Al₂GaPSb₂ (Cm)
functional: r²SCAN+D3(BJ)-ATM
heat of formation: -0.34 eV atom⁻¹